Simulation summary

When rhombohedral Fr3(B12H12)I [R-3m] is calculated with r2SCAN, the conduction-band effective mass parallel to the ab plane is 0.38 m_e and the c-axis electron effective mass is 0.45 m_e.

When Rb2TcBr4F2 [C2/m] is calculated with r2SCAN+rVV10, the b-axis electron effective mass is 13 m_e and the electron effective mass in a direction tilted 4 degrees from the c axis is 18 m_e.

We ran r2SCAN+rVV10 on monoclinic Zn3PI2Br [Pm] and found that its electron effective mass at 7° from the normal to the ab plane is 0.20 m_e, its b-axis electron effective mass is 0.23 m_e and its effective mass of electrons at an angle of 7° to the crystallographic a axis is 0.27 m_e.

We ran r2SCAN on Cs2Ag(CO3)2 [C2/m] and found that its b-axis electron effective mass is 0.18 m_e.

We ran r2SCAN+rVV10 on CdAlSbPo [R3m] and found that its conduction-band effective mass parallel to the ab plane is 0.056 m_e and its c-axis electron effective mass is 0.057 m_e.

When triclinic BaAg2ZrBr8 (barium silver zirconium bromide) [P-1] is calculated with r2SCAN+rVV10, the effective mass of electrons at an angle of 21° to the crystallographic a axis is 1.5 m_e, the effective mass of electrons at an angle of 20° to [1−11] is 2.5 m_e and the me* at 12° from b is 3.6 m_e.

We ran r2SCAN on orthorhombic Na3PuO4 (sodium plutonium oxide) [Cmmm] and found that its b-axis electron effective mass is 7.5 m_e and its electron effective mass along [100] is 18 m_e.

We ran r2SCAN+rVV10 on orthorhombic CsEr2Ag3Te5 (cesium erbium silver telluride) [Cmcm] and found that its electron effective mass along [100] is 0.23 m_e, its c-axis electron effective mass is 1.7 m_e and its b-axis electron effective mass is 2.5 m_e.